Simulation summary

formula, space group, theory, remark, maximum local spin moment [μ_B]
Mg3VO4, Cmmm, MS2, not the ground state, 2.606